Computed values

Task: estimate the r2SCAN+rVV10 result for Tl$_{2}$GeS$_{3}$ [#2].
Answer: density ρ 6.06 g/cm³, formation energy ΔE$_{cp}$ relative to the most competing phases -7 meV per atom and cohesive energy (E$_{coh}$) 3.50 eV atom⁻¹
In the lab, it shows a density of 5.95 g/cm³ (triclinic, calculated from measured cell, X-ray).

Q: What does HSE06 give for tetragonal thallium indium telluride?
A: The computed minimum direct band gap is 1.08 eV.

Q: What does r2SCAN give for powellite (calcium molybdenum oxide)?
A: The net magnetic moment μ is 0.00 μB/atom.

Q: What does optB86b-vdW give for AcCl$_{2}$F [#194]?
A: The exfoliation energy per unit area is 13.9 meV/Å².